When the (001) surface of Sn2Se3 [Pnma] (21.4 Å film) is calculated with PET-OMAD-S (machine-learned potential), the surface energy is 0.1 J/m2.
When the (10-11) surface of Rh4NiSi2 [R-3m] (10.3 Å film) is calculated with DFT-HSE06 (remark: doubtful: it includes the strain energy of another functional's geometry), the surface energy is 1.7 J/m2.
When rhombohedral In2Ga2N3As(11-20) [R3m] (7.1 Å thick film) is calculated with rev-vdW-DF2 (remark: doubtful: it includes the strain energy of another functional's geometry), the surface energy is 0.9 J/m2.
We ran DFT-r2SCAN on the (11-20) surface of PtFeO2 [R-3m] (4.2 Å film) and found that its surface energy is 1.3 J/m2.
We ran mBEEF on hexagonal Ru3Co(0001) [P63/mmc] (8.3 Å thick film) (remark: doubtful: it includes the strain energy of another functional's geometry) and found that its surface energy is 2.6 J/m2.
When the (100) surface of Ag2Zn2Sn [P4/mbm] (7.8 Å film) is calculated with DFT-HSE06 (remark: doubtful: it includes the strain energy of another functional's geometry), the surface energy is 0.6 J/m2.
When cubic CaF2(311) (4.9 Å thick film) is calculated with DFT-PBEsol, the surface energy is 1.0 J/m2. Experimentally, CaF2 (Fm-3m) has a surface energy of 0.45 J/m² (298 K).
When the (100) surface of YbNi2Ge2 [I4/mmm] (8.0 Å film) is calculated with DFT-r2SCAN, the surface energy is 1.5 J/m2.
When the (010) surface of La3Al3Si [Imm2] (11.0 Å film) is calculated with DFT-r2SCAN, the surface energy is 1.2 J/m2.
When the (110) surface of Fe3Co2Ni3 [P4mm] (8.6 Å film) is calculated with SevenNet-l3i5 (machine-learned potential), the surface energy is 2.1 J/m2.
When trigonal Nb3MoAl2C2(11-20) [P3m1] (7.7 Å thick film) is calculated with PET-OMat-S (machine-learned potential), the surface energy is 2.4 J/m2.
We ran DFT-r2SCAN on tetragonal Ti3CN2(100) [P4/nmm] (6.0 Å thick film) and found that its surface energy is 3.3 J/m2.
We ran DFT-PBEsol on cubic Al5Se8(001) [F-43m] (5.2 Å thick film) and found that its surface energy is 0.1 J/m2.
We ran HSEsol on orthorhombic MgZr2N3(001) [Pnma] (4.8 Å thick film) (remark: doubtful: it includes the strain energy of another functional's geometry) and found that its surface energy is 3.0 J/m2.
When tetragonal Zr4AuIn3(110) [P4/mmm] (4.4 Å thick film) is calculated with DFT-HSE06 (remark: doubtful: it includes the strain energy of another functional's geometry), the surface energy is 1.5 J/m2.
We ran MACE-MPA-0 (machine-learned potential) on orthorhombic NiPS(110) [Pca21] (7.7 Å thick film) and found that its surface energy is 0.8 J/m2.
We ran DFT-PBEsol on monoclinic Zn3SSe2(010) [Cc] (11.8 Å thick film) and found that its surface energy is 0.5 J/m2.
We ran DFT (LDA) on rhombohedral Ag2CuAl2(10-11) [R-3m] (9.9 Å thick film) (remark: doubtful: it includes the strain energy of another functional's geometry) and found that its surface energy is 1.1 J/m2.
When the (001) surface of Sr3GeO [Pnma] (10.6 Å film) is calculated with DFT-HSE06 (remark: doubtful: it includes the strain energy of another functional's geometry), the surface energy is 0.6 J/m2.
When tetragonal ordered In0.4Ga0.4Al0.2Sb(100) [I-4m2] (8.9 Å thick film) is calculated with HSE12s (remark: doubtful: it includes the strain energy of another functional's geometry), the surface energy is 0.5 J/m2.
We ran DFT-PBEsol on the (100) surface of CsGaH4 [Pnma] (4.9 Å film) (remark: doubtful: the cells may differ in a second way, such as a distortion that only some of them made, so their differences needn't come from the stated change) and found that its surface energy is 0.1 J/m2.
When orthorhombic ordered Hg0.5Zn0.5S(010) [Pmc21] (20.7 Å thick film) is calculated with vdW-DF-C09, the surface energy is 0.5 J/m2.
When rock salt InSe(001) [Fm-3m] (8.7 Å thick film) is calculated with DFT (LDA) (remark: doubtful: it includes the strain energy of another functional's geometry), the surface energy is 0.4 J/m2.
We ran DFT-HSE06 on the (110) surface of IrGe [Pnma] (9.0 Å film) (remark: doubtful: it includes the strain energy of another functional's geometry) and found that its surface energy is 2.0 J/m2.
When cubic HfIrCuAl(110) [F-43m] (4.4 Å thick film) is calculated with PET-OMAD-S (machine-learned potential), the surface energy is 1.7 J/m2.
We ran DFT-HSE06 on hexagonal Ti6GeSi2(10-10) [P-62m] (5.9 Å thick film) (remark: doubtful: it includes the strain energy of another functional's geometry) and found that its surface energy is 2.6 J/m2.
We ran DFT-r2SCAN on the (111) surface of Sc6Ga2N [Fm-3m] (20.1 Å film) and found that its surface energy is 1.4 J/m2.
We ran DFT-HSE06 on hexagonal Sc3RuCo2Sn3(10-10) [P-62m] (6.4 Å thick film) (remark: doubtful: it includes the strain energy of another functional's geometry) and found that its surface energy is 1.5 J/m2.
We ran r2SCAN+SOC on hexagonal BaAgP(11-20) [P63/mmc] (8.9 Å thick film) and found that its surface energy is 0.8 J/m2.
We ran HISS on rhombohedral MgZrO3(10-11) [R-3] (8.8 Å thick film) (remark: doubtful: it includes the strain energy of another functional's geometry) and found that its surface energy is 1.6 J/m2.
We ran DFT-HSE06 on orthorhombic La2Ir2Ni(100) [Immm] (4.3 Å thick film) (remark: doubtful: it includes the strain energy of another functional's geometry) and found that its surface energy is 1.2 J/m2.
We ran DFT-r2SCAN on the (100) surface of PbTi2O5 [Pmmn] (9.3 Å film) and found that its surface energy is 0.8 J/m2.